{"formula": "Si44N62H26 supercell representing amorphous SiN:H with 20 at% H", "case": "reaction Si-H + H2 → Si-H + H2 of one molecule with one Si-H bond, attack at Si bearing 1 H and 3 N, leaving H attached to 1 Si, one 1.47 Å bond chosen as representative", "xc": "r2SCAN+rVV10", "remark": "the glass is a bond-switching model", "calculated zone-centre energy gap of the cell prior to the molecule's arrival [eV]": 4.20, "calculated Γ-point band gap of the supercell in the pre-reaction complex [eV]": 4.25, "calculated transition-state band gap at Γ [eV]": 3.87, "calculated supercell band gap at Γ in the product state [eV]": 4.20}
{"formula": "CdF2 (111) surface", "case": "reaction Cd(CH3COO)* + F* → Cd vacancy + CdF(CH3COO)(g) at a top Cd atom (originally bonded to 7 F), 1.50 nm² surface cell", "xc": "r2SCAN+rVV10", "remark": "not checked against measurements", "etch product desorption energy [eV]": 4.73}
{"formula": "CH3CHCH2 adsorbate on the Al/Ni-terminated NiAl(110) facet", "xc": "optB88-vdW//rev-vdW-DF2", "remark": "the same calculation in rev-vdW-DF2 missed its lab check", "Ead (negative = bound) [eV]": -0.38, "reaction energy of formation from gaseous CH4 and gaseous H2 [eV]": 2.42}
{"formula": "GaN (P63mc) with Si on 6.25% of the N sites (2.7×10²¹ cm⁻³)", "case": "periodic array of neutral dopants, at the undoped r2SCAN lattice, no spin-orbit coupling", "xc": "r2SCAN", "remark": "not checked against measurements", "calculated band gap of the pristine host [eV]": 2.327}
{"formula": "HfO2/SiO2/Si(001)", "case": "O atom (bonded to 2 Si at 1.63 to 1.64 Å with an angle of 124°; 1.7 Å into the amorphous SiO2 from the SiO2/HfO2 interface nearest the channel's lower face) in a stack", "xc": "r2SCAN ΔSCF on HSE06 geometries", "remark": "atoms' shifts narrowly missed their lab check; one small model of the interface", "O 1s core-level shift relative to the mean binding energy inside the amorphous SiO2 on the channel's top face [eV]": 0.29}
{"formula": "H2* dissociation to 2 H* on Cp/Ru(0001) at 2.5 Cp/nm²", "case": "surface cell area 1.59 nm²", "xc": "optB88-vdW//rev-vdW-DF2", "remark": "the same calculation in rev-vdW-DF2 missed its lab check on clean surfaces' barriers; the top lies below the separated reactants or products", "Ea of the reverse step, with the products adsorbed apart as the reference [eV]": 0.97, "apparent activation barrier, referenced to the gas-phase reactant [eV]": -0.37}
{"formula": "a-InGaZnO4 obtained at a quenching rate of 270 K ps⁻¹", "case": "O atom (neighbours Ga at 1.88 Å (which has 4 O), Zn at 1.98 Å (3 O), Zn at 2.04 Å (4 O), In at 2.37 Å (5 O); 3.19 Å from the defect) at an O vacancy (charge +1; the missing O was bonded to 1 In and 2 Zn; nearest metals Zn at 1.9 Å, Zn at 2.0 Å, In at 2.7 Å, Ga at 3.6 Å and Zn at 3.6 Å)", "xc": "r2SCAN", "remark": "not checked against measurements; a learned potential made the glass; this form is never the stable one in HSE06", "isotropic hyperfine interaction constant of the ¹⁷O nucleus [MHz]": -49.0, "principal ¹⁷O HFCC (smallest in magnitude) [MHz]": -39.7, "intermediate-magnitude principal value of the ¹⁷O hyperfine tensor [MHz]": -39.8, "principal ¹⁷O hyperfine coupling constant of largest magnitude [MHz]": -67.5}
{"formula": "orthorhombic ScGe", "sg": "Cmcm", "case": "DFT-r2SCAN optimised structure, c0 < a0 < b0", "xc": "PBEsol", "a-axis ρ₀λ figure of merit in the constant-mean-free-path approximation [×10⁻¹⁶ Ω m²]": 49.4, "(ρ₀λ)_b, constant mean free path [×10⁻¹⁶ Ω m²]": 28.8, "c-axis ρ₀λ figure of merit in the constant-mean-free-path approximation [×10⁻¹⁶ Ω m²]": 7.37, "ρλ (constant λ, from direction-averaged σ) [×10⁻¹⁶ Ω m²]": 15.7}
{"formula": "amorphous Ga-Zn-O (Ga:Zn = 1:5) containing one interstitial N2 molecule", "case": "vs. gas-phase N2, Fermi level set to the CB edge, site by a void, relaxed structure for q = 0: N2 molecule, zero metal coordination on each N", "xc": "HISS", "remark": "a learned potential made the glass; not checked against measurements; without dispersion; one site in one model", "defect formation energy E^f[X^q] for q = 0 [eV]": 0.75}
{"formula": "wurtzite GaN", "sg": "P63mc", "case": "Pd on Ga's site, net spin 3 μB at charge 0 and 2 μB at charge -1", "xc": "r2SCAN", "remark": "such values missed their lab check", "E_rel (q = 0, from the q = -1 geometry) [eV]": 0.43, "Huang–Rhys factor for lattice relaxation after the charge-state change -1 → 0, evaluated in charge state 0": 9.9, "effective phonon energy ħΩ in charge state 0, along the 0/-1 configuration coordinate [meV]": 35, "E_rel (q = -1, from the q = 0 geometry) [eV]": 0.44, "Huang–Rhys factor for lattice relaxation after the charge-state change 0 → -1, evaluated in charge state -1": 10, "effective phonon energy ħΩ in charge state -1, along the 0/-1 configuration coordinate [meV]": 34}
{"formula": "4H-SiC", "case": "As(Si)–V(C) complex, 4H polytype, charge +2, spin 1/2, on the hexagonal site of C and the hexagonal site of Si, about C3v symmetry, nucleus: Si with 3 C at 1.84 to 1.85 Å, 3.18 Å from the atom with the most spin, mean of 3 alike", "xc": "r2SCAN on HSE06 geometries", "spin density integrated over the atom's Voronoi cell [electrons]": 0.117}
{"formula": "first intermediate in the aqueous cleavage of the Ge-Ge bond of Ge(SiH3)2(OH)-GeH3 (a cluster model of SiGe) by OH⁻", "case": "3 further explicit waters, etchant at 1 mol/L, associative path; at this point: adduct", "xc": "B3LYP-D4/C-PCM", "germanium–germanium separation along the bond to the leaving group [Å]": 2.440}
{"formula": "hydrogen interstitial defect in a-In-Zn-O, In/Zn = 2/1", "case": "q = -1, d(H–Zn) = 1.72 Å, d(H–In) = 1.82 Å, d_min(H···O) = 2.47 Å", "xc": "r2SCAN", "remark": "a learned potential made the glass; this method's wavenumbers just missed their lab check", "highest hydrogen mode frequency, harmonic [1/cm]": 1684, "q_Bader(H) [e]": -0.42}
{"formula": "amorphous SiO2 surface with an OH density of 4.1 nm⁻²", "case": "etch step (*O)3Si(OH) + HF(g) + HF(g) → (*O)3SiF + HF(g) + H2O(g) (HF replacing OH, with a second HF as the proton's relay), site with one Si atom initially bonded to four O atoms (1.60, 1.63, 1.64, 1.64 Å), 1.45 nm² surface cell", "xc": "HSE06-D3(BJ)//r2SCAN+rVV10", "remark": "r2SCAN+rVV10 missed its lab check on barriers; one patch of a glass that a learned potential made; one site of one small amorphous model; the surface is metastable, as it has a lower form", "E(TS) − E(adsorbed state) [eV]": 0.82, "TS energy relative to separated reactants [eV]": -0.38, "reverse reaction barrier with the products still adsorbed [eV]": 1.14, "overall barrier height with desorption, max(Ej − Ei) for state j after state i [eV]": 1.29}
{"formula": "gaseous Mg(EtCp)2", "case": "name: bis(ethylcyclopentadienyl)magnesium", "xc": "ωB97M-V without VV10//ωB97X-D3(BJ)", "remark": "not checked against measurements", "mean static electronic polarizability ⟨α⟩ [Å^3]": 25.2}
{"formula": "glassy Si3N4", "case": "reaction Si-N + NH3 → Si-NH2 + H-N of one molecule with one Si-N bond, lowest obtained in a survey of bonds of the same type", "xc": "rev-vdW-DF2 on r2SCAN+rVV10 geometries", "remark": "the same calculation in r2SCAN+rVV10 missed its lab check on reaction energies; a learned potential made the glass; the attacked bond doesn't fully break", "energy change on reaction, starting from the free gas and the gas-free glass (negative when favoured) [eV]": -0.18}